Calculated properties

## zirconium monochloride [R-3m], 2D form, 3 layers
r2SCAN results
workfunction: 3.8 eV

## zinc-blende gallium nitride(110) slab, 11.2 Å film
HSE06@PBE results
E_vac − E_CBM: 4.0 eV
measured: GaN (P63mc): electron affinity 4.1 eV (n-type)